- Si-terminated HfSi(210) (lattice constants b < c < a) with adsorbed SiH₃Cl: RPBE//rev-vdW-DF2 (remark: the same calculation in rev-vdW-DF2 missed its lab check on binding energies) ΔG of adsorption at 200 °C and a pressure of 10 Pa, harmonic adsorbate model 0.56 eV, ΔG of adsorption at 300 °C and a pressure of 10 Pa, harmonic adsorbate model 0.82 eV, ΔG of adsorption at 400 °C and a pressure of 10 Pa, harmonic adsorbate model 1.08 eV
- CH3NH2 adsorbed on Ru(10-15): optB88-vdW//rev-vdW-DF2 (remark: the same calculation in rev-vdW-DF2 missed its lab check on binding energies) ΔG of adsorption at 200 °C and a pressure of 10 Pa, harmonic adsorbate model -0.34 eV, ΔG of adsorption at 300 °C and a pressure of 10 Pa, harmonic adsorbate model -0.10 eV, ΔG of adsorption at 400 °C and a pressure of 10 Pa, harmonic adsorbate model 0.13 eV
- AlH3(N(CH3)3) adsorbed on Ir(111): r2SCAN+rVV10//rev-vdW-DF2 (remark: the same calculation in rev-vdW-DF2 missed its lab check on binding energies) ΔG of adsorption at 200 °C and a pressure of 10 Pa, harmonic adsorbate model -3.94 eV, ΔG of adsorption at 300 °C and a pressure of 10 Pa, harmonic adsorbate model -3.67 eV, ΔG of adsorption at 400 °C and a pressure of 10 Pa, harmonic adsorbate model -3.41 eV
- Si-terminated TiSi(210) (lattice constants b < c < a) with adsorbed CH₄: r2SCAN+rVV10//rev-vdW-DF2 (remark: the same calculation in rev-vdW-DF2 missed its lab check on binding energies) ΔG of adsorption at 200 °C and a pressure of 10 Pa, harmonic adsorbate model 0.68 eV, ΔG of adsorption at 300 °C and a pressure of 10 Pa, harmonic adsorbate model 0.87 eV, ΔG of adsorption at 400 °C and a pressure of 10 Pa, harmonic adsorbate model 1.05 eV
- CH₃NC(CH₃)NCH₂ on Al-terminated RuAl(100): optB88-vdW//rev-vdW-DF2 (remark: the same calculation in rev-vdW-DF2 missed its lab check on binding energies) ΔG of adsorption at 200 °C and a pressure of 10 Pa, harmonic adsorbate model -2.00 eV, ΔG of adsorption at 300 °C and a pressure of 10 Pa, harmonic adsorbate model -1.69 eV, ΔG of adsorption at 400 °C and a pressure of 10 Pa, harmonic adsorbate model -1.38 eV
- CH₃CCH on Si-terminated TaSi₂(10-12): rev-vdW-DF2 (remark: this method missed its lab check on binding energies) ΔG of adsorption at 200 °C and a pressure of 10 Pa, harmonic adsorbate model -1.15 eV, ΔG of adsorption at 300 °C and a pressure of 10 Pa, harmonic adsorbate model -0.87 eV, ΔG of adsorption at 400 °C and a pressure of 10 Pa, harmonic adsorbate model -0.60 eV
- Mo(111) with adsorbed MoOF₄: RPBE//rev-vdW-DF2 (remark: the same calculation in rev-vdW-DF2 missed its lab check on binding energies; some starts fell apart, so it may be short-lived) ΔG of adsorption at 200 °C and a pressure of 10 Pa, harmonic adsorbate model -1.82 eV, ΔG of adsorption at 300 °C and a pressure of 10 Pa, harmonic adsorbate model -1.54 eV, ΔG of adsorption at 400 °C and a pressure of 10 Pa, harmonic adsorbate model -1.26 eV
- AlFI₂ on Al-terminated Al₃Ta(110): rev-vdW-DF2 (remark: this method missed its lab check on binding energies) ΔG of adsorption at 200 °C and a pressure of 10 Pa, harmonic adsorbate model -1.26 eV, ΔG of adsorption at 300 °C and a pressure of 10 Pa, harmonic adsorbate model -0.98 eV, ΔG of adsorption at 400 °C and a pressure of 10 Pa, harmonic adsorbate model -0.71 eV
- CO adsorbed on the N/Ti-terminated TiN(100) surface: r2SCAN+rVV10//rev-vdW-DF2 (remark: the same calculation in rev-vdW-DF2 missed its lab check on binding energies) ΔG of adsorption at 200 °C and a pressure of 10 Pa, harmonic adsorbate model 0.17 eV, ΔG of adsorption at 300 °C and a pressure of 10 Pa, harmonic adsorbate model 0.39 eV, ΔG of adsorption at 400 °C and a pressure of 10 Pa, harmonic adsorbate model 0.61 eV
- SiH₃CH₃ on Ni-terminated δ-Ni₂Si(100), indexed with b < a < c: optB88-vdW//rev-vdW-DF2 (remark: the same calculation in rev-vdW-DF2 missed its lab check on binding energies) ΔG of adsorption at 200 °C and a pressure of 10 Pa, harmonic adsorbate model -0.47 eV, ΔG of adsorption at 300 °C and a pressure of 10 Pa, harmonic adsorbate model -0.23 eV, ΔG of adsorption at 400 °C and a pressure of 10 Pa, harmonic adsorbate model 0.01 eV
- SiF₂I₂ adsorbate on Si-terminated RhSi(011) with the MnP structure (lattice axes b < a < c): optB88-vdW//rev-vdW-DF2 (remark: the same calculation in rev-vdW-DF2 missed its lab check on binding energies) ΔG of adsorption at 200 °C and a pressure of 10 Pa, harmonic adsorbate model 0.54 eV, ΔG of adsorption at 300 °C and a pressure of 10 Pa, harmonic adsorbate model 0.79 eV, ΔG of adsorption at 400 °C and a pressure of 10 Pa, harmonic adsorbate model 1.05 eV
- CH₃F adsorbed on the Co/Si-terminated CoSi(100) surface: rev-vdW-DF2 (remark: this method missed its lab check on binding energies) ΔG of adsorption at 200 °C and a pressure of 10 Pa, harmonic adsorbate model 0.70 eV, ΔG of adsorption at 300 °C and a pressure of 10 Pa, harmonic adsorbate model 0.91 eV, ΔG of adsorption at 400 °C and a pressure of 10 Pa, harmonic adsorbate model 1.11 eV